a 6-atom Mg cluster on Ru(0001), with a quarter layer of O in hcp hollows (2×2) (lowest form found, unreacted with the surface) was studied in r2SCAN+rVV10 (remark: this method missed its lab check; a larger cell may hold a lower, longer shape; rests on an intact structure that is metastable against reacting with the surface; the slab's magnetism may be an artefact), where its island binding energy per atom with respect to well-separated adatoms (> 0 if bound) equals -0.05 eV, its E_detach (one atom to an isolated adatom) equals 0.01 eV, its formation energy per metal atom (reference: bulk metal) equals -0.65 eV, its average binding energy per atom of the supported cluster, free-atom reference (positive = bound) equals 2.47 eV, its reaction energy for dissociation into adsorbed fragments of 4 and 2 atoms equals -0.33 eV and its reaction energy for dissociation into adsorbed fragments of 3 and 3 atoms equals -0.22 eV. Within r2SCAN+rVV10, a cluster of 6 Bi atoms on the bare MgO(100) surface (lowest form found, unreacted with the surface) (remark: this method missed its lab check) is found to have an island binding energy per atom with respect to well-separated adatoms (> 0 if bound) of 1.71 eV, an E_detach (one atom to an isolated adatom) of 2.12 eV, an average binding energy per atom of the supported cluster, free-atom reference (positive = bound) of 2.12 eV, a reaction energy for dissociation into adsorbed fragments of 4 and 2 atoms of 1.15 eV and a reaction energy for dissociation into adsorbed fragments of 3 and 3 atoms of 1.74 eV. Within PBEsol, a 2-atom Fe cluster on Si(111), with one CH3 on each top Si atom (lowest form found, unreacted with the surface) (remark: the same calculation in r2SCAN+rVV10 missed its lab check; may include a change of the surface itself; an atom lies within the surface; the lowest form lies wholly beneath the top layer; the flat form isn't level) is found to have an island binding energy per atom with respect to well-separated adatoms (> 0 if bound) of 0.11 eV and an E_detach (one atom to an isolated adatom) of 0.22 eV. a cluster of 5 Co atoms on the bare RuO2(110) surface (lowest form found, unreacted with the surface) was studied in r2SCAN+rVV10 (remark: this method missed its lab check; the slab's magnetism may be an artefact), where its island binding energy per atom with respect to well-separated adatoms (> 0 if bound) equals 0.44 eV. Rh 3-mer on clean Ge(100) reconstructed p(2×2) with buckled dimers (lowest form found, including any reaction with the surface) was studied in r2SCAN+rVV10 (remark: this method missed its lab check; an atom lies within the surface; the lowest form lies wholly beneath the top layer; it reacts with the surface, and a lower structure may well be missing), where its island binding energy per atom with respect to well-separated adatoms (> 0 if bound) equals -0.29 eV and its formation energy per metal atom (reference: bulk metal) equals 0.03 eV. Within PBEsol, 2-atom Sn cluster on the Ag(111) surface (lowest form found, unreacted with the surface) (remark: the same calculation in r2SCAN+rVV10 missed its lab check) is found to have an island binding energy per atom with respect to well-separated adatoms (> 0 if bound) of 0.34 eV and an E_detach (one atom to an isolated adatom) of 0.68 eV. a 6-atom Fe cluster on clean beta-phase Si3N4(0001) (lowest form found, unreacted with the surface) was studied in PBEsol (remark: the same calculation in r2SCAN+rVV10 missed its lab check; its magnetic state differs between methods; the surface is metastable, as it has a lower form; the flat form isn't level), where its island binding energy per atom with respect to well-separated adatoms (> 0 if bound) equals -0.21 eV, its formation energy per metal atom (reference: bulk metal) equals 0.73 eV, its average binding energy per atom of the supported cluster, free-atom reference (positive = bound) equals 4.93 eV, its reaction energy for dissociation into adsorbed fragments of 4 and 2 atoms equals -1.16 eV and its reaction energy for dissociation into adsorbed fragments of 3 and 3 atoms equals -1.49 eV. monolayer MoSe2 with an adsorbed Re_6 cluster (lowest form found, unreacted with the surface) was studied in r2SCAN+rVV10 (remark: this method missed its lab check; rests on an intact structure that is metastable against reacting with the surface), where its island binding energy per atom with respect to well-separated adatoms (> 0 if bound) equals 3.38 eV, its E_detach (one atom to an isolated adatom) equals 5.46 eV, its reaction energy for dissociation into adsorbed fragments of 4 and 2 atoms equals 6.64 eV and its reaction energy for dissociation into adsorbed fragments of 3 and 3 atoms equals 6.98 eV. a supported Mn_2 cluster on Mo(110) with a half-monolayer (2×1) adlayer of O in 3-fold hollows (lowest form found, including any reaction with the surface) was studied in RPBE (remark: the same calculation in r2SCAN+rVV10 missed its lab check; it reacts with the surface, and a lower structure may well be missing), where its island binding energy per atom with respect to well-separated adatoms (> 0 if bound) equals 0.27 eV and its average binding energy per atom of the supported cluster, free-atom reference (positive = bound) equals 2.32 eV. a cluster of 4 Pt atoms on the bare TiC(100) surface (lowest form found, unreacted with the surface) was studied in PBEsol (remark: the same calculation in r2SCAN+rVV10 missed its lab check), where its island binding energy per atom with respect to well-separated adatoms (> 0 if bound) equals 0.57 eV, its E_detach (one atom to an isolated adatom) equals 0.73 eV, its formation energy per metal atom (reference: bulk metal) equals 0.70 eV and its reaction energy for dissociation into adsorbed fragments of 2 and 2 atoms equals 1.00 eV. Within r2SCAN+rVV10, Mn_6 cluster on TiN(111) with F at 100% of the next-layer N sites (lowest form found, unreacted with the surface) (remark: this method missed its lab check; a larger cell may hold a lower, longer shape; rests on an intact structure that is metastable against reacting with the surface; an idealized termination) is found to have an island binding energy per atom with respect to well-separated adatoms (> 0 if bound) of 1.41 eV, an E_detach (one atom to an isolated adatom) of 1.87 eV, an average binding energy per atom of the supported cluster, free-atom reference (positive = bound) of 1.56 eV, a reaction energy for dissociation into adsorbed fragments of 4 and 2 atoms of 2.40 eV and a reaction energy for dissociation into adsorbed fragments of 3 and 3 atoms of 3.27 eV. Within r2SCAN+rVV10, monolayer WS2 with an adsorbed Zn_6 cluster (lowest form found, unreacted with the surface) (remark: this method missed its lab check; a larger cell may hold a lower, longer shape) is found to have an island binding energy per atom with respect to well-separated adatoms (> 0 if bound) of 0.42 eV, an E_detach (one atom to an isolated adatom) of 0.80 eV, a formation energy per metal atom (reference: bulk metal) of 1.10 eV, an average binding energy per atom of the supported cluster, free-atom reference (positive = bound) of 0.58 eV, a reaction energy for dissociation into adsorbed fragments of 4 and 2 atoms of 0.99 eV and a reaction energy for dissociation into adsorbed fragments of 3 and 3 atoms of 0.94 eV. Within r2SCAN+rVV10, a cluster of 4 Mo atoms on the bare GaN(10-10) surface (lowest form found, unreacted with the surface) (remark: this method missed its lab check; the intact adatom is only metastable; rests on an intact structure that is metastable against reacting with the surface) is found to have an island binding energy per atom with respect to well-separated adatoms (> 0 if bound) of 1.21 eV and an E_detach (one atom to an isolated adatom) of 1.85 eV. Within RPBE, a 3-atom Pd cluster on Ir(111) (lowest form found, unreacted with the surface) (remark: the same calculation in r2SCAN+rVV10 missed its lab check) is found to have an island binding energy per atom with respect to well-separated adatoms (> 0 if bound) of 0.10 eV, an E_detach (one atom to an isolated adatom) of 0.21 eV and an average binding energy per atom of the supported cluster, free-atom reference (positive = bound) of 3.04 eV. a 3-atom Pd nanocluster on a single-layer 1T-SnS2 nanosheet (lowest form found, unreacted with the surface) was studied in PBEsol (remark: the same calculation in r2SCAN+rVV10 missed its lab check; rests on an intact structure that is metastable against reacting with the surface; a cluster changed between flat and heaped in this method), where its island binding energy per atom with respect to well-separated adatoms (> 0 if bound) equals -0.29 eV, its E_detach (one atom to an isolated adatom) equals -0.23 eV, its formation energy per metal atom (reference: bulk metal) equals 0.86 eV and its average binding energy per atom of the supported cluster, free-atom reference (positive = bound) equals 3.59 eV. Within RPBE, 4-atom Nb cluster on the Pt(111) surface (lowest form found, unreacted with the surface) (remark: the same calculation in r2SCAN+rVV10 missed its lab check) is found to have an island binding energy per atom with respect to well-separated adatoms (> 0 if bound) of -0.46 eV, an E_detach (one atom to an isolated adatom) of -0.39 eV, a formation energy per metal atom (reference: bulk metal) of 0.32 eV, an average binding energy per atom of the supported cluster, free-atom reference (positive = bound) of 6.06 eV and a reaction energy for dissociation into adsorbed fragments of 2 and 2 atoms of -0.03 eV.